| formula | symmetry | case | functional | remark | result |
|---|---|---|---|---|---|
| Sc2O3 | Ia-3 | Cr migration by the interstitial mechanism, bixbyite, charge +3, unpaired electrons: 3 | HSE06 hybrid DFT | r2SCAN's barrier changed by -0.40 eV from the smaller supercell to the larger, so it may not be converged in the cell's size | migration barrier in all three dimensions 2.15 eV |
| ordered ScSe$_{0.25}$S$_{0.75}$ (010) | Cmmm | terminated by Sc over 2 S | r2SCAN meta-GGA | - | work function Φ 2.58 eV |
| Y$_3$ScO$_4$Br$_4$ | Amm2 | - | r²SCAN+rVV10 | - | area-normalized exfoliation energy 17.9 meV Å⁻²; E$_{exf}$ 43 meV per atom; electrostatic potential step across the monolayer 0.57 eV; layer height h from lowest to highest nucleus 5.54 Å |
| AgTaO(SeO$_3$)$_2$ (310) | Cmcm | terminated by OSe (out of O$_2$Se) over 2 O, half a plane of Ag, Se, 2 O, O (out of O$_2$Se) and Ta$_2$O$_2$, from the bulk band edges | HSE06 hybrid DFT | - | E$_{vac}$ − E$_{CBM}$ 2.57 eV |
| Mg$_3$Te$_2$Se | Cc | Te-site vacancy, site 4a at 0.39 0.25 0.64 | r²SCAN+rVV10 with HSE06 band edges | further charges may be stable | number of singly occupied orbitals in the +2 charge state 0.00; number of singly occupied orbitals in the 0 charge state 0.00; number of singly occupied orbitals in the -1 charge state 1 |
| cubic Y2O3 | Ia-3 | F on O's site next to Ge on Y's site | HSE06 hybrid DFT | - | binding energy (positive = bound) for Fermi level at the host's own trapped hole's level 0.26 eV; binding energy (positive = bound) for Fermi energy at mid-gap 0.26 eV; binding energy (positive = bound) for neutral pair from neutral constituents 3.02 eV |
| rocksalt magnesia | - | O-site vacancy | HSE06 hybrid DFT | - | charge-state transition level (+2/+1) referenced to the VBM 2.56 eV; charge-state transition level (+2/+1) under the CBM 3.98 eV; charge-state transition level (+1/0) referenced to the VBM 3.78 eV; charge-state transition level (+1/0) under the CBM 2.76 eV |
| Cu$_2$Cd$_{0.5}$Zn$_{0.5}$GeS$_4$ | Pmn2$_1$ | randomly substituted solid solution | r2SCAN meta-GGA | - | formation energy -0.54 eV/atom |
| BaGe$_2$As$_2$ | P4$_2$mc | C substitutional on As | HSE06 hybrid DFT | - | charge-state transition level (0/-1) referenced to the VBM 0.00 eV; charge-state transition level (0/-1) under the CBM 0.70 eV |
| beta-Ga2O3 | C2/m | Be on Ga's site next to interstitial Ga | HSE06 hybrid DFT | Be_Ga–Ga_i(+2) has rearranged away from the named sites | binding energy (positive = bound) for Fermi level at the host's own trapped hole's level 1.80 eV; binding energy (positive = bound) for Fermi energy at mid-gap 3.07 eV; binding energy (positive = bound) for Fermi energy at the conduction band edge 1.84 eV; binding energy (positive = bound) for neutral pair from neutral constituents 4.82 eV |
| copper | Fm$\bar{3}$m | neutral Cu vacancy, Cu-rich | r2SCAN meta-GGA | - | defect formation energy without geometry optimisation 1.19 eV; total magnetic moment change ΔM 0.0 μ_B |
| Mg$_4$TiN$_4$ | P$\bar{1}$ | H interstitial | r²SCAN with HSE06 band edges | - | charge-state transition level (+1/-1) referenced to the VBM 2.05 eV; charge-state transition level (+1/-1) under the CBM 0.74 eV |
| La2MoO5 | I4/m | (101) surface, ending in O over LaO | r²SCAN+U | - | surface energy γ 0.73 J m⁻² |
| hexagonal La2O3 | P-3m1 | Si on La's site next to interstitial H | PBE0 | - | charge-state transition level (+2/0) referenced to the VBM 3.93 eV; charge-state transition level (0/-2) referenced to the VBM 5.12 eV |
| Cu$_{1.917}$Ag$_{1.083}$AsS$_4$ | Pmn2$_1$ | randomly substituted solid solution | r2SCAN meta-GGA | - | formation energy -0.22 eV/atom |
| SrMn$_2$Sb$_2$ (20$\bar{2}$1) | P$\bar{3}$m1 | terminated by half a plane of Sr over Mn | r²SCAN+rVV10 | - | mean in-plane tensile surface stress -0.3 N/m |